Computed values

Q: What does PET-OMat-S (machine-learned potential) give for Al5Ga3P2Sb6 (Pm, #6)?
A: The shear modulus (Hill average) is 29.75 GPa, the Young's modulus (Hill average) is 74.93 GPa, the highest zone-centre vibration of the computed cell is 406.2 cm⁻¹, the energy of mixing from Ga4PSb3 and Al4PSb3 in the R3m structure is 7.392 meV/atom, the Poisson's ratio (Hill average) is 0.259 and the Vickers hardness (empirical estimate) is 4.493 GPa.

Q: What does EAM (force field) give for Fe5Pt4Pd (P4/mmm, #123)?
A: The shear modulus (Hill average) is 57.91 GPa, the Young's modulus (Hill average) is 158.7 GPa, the elastic constant C11 is 308.6 GPa, the elastic constant C12 is 131.7 GPa, the elastic constant C13 is 184.3 GPa and the elastic constant C33 is 223.5 GPa.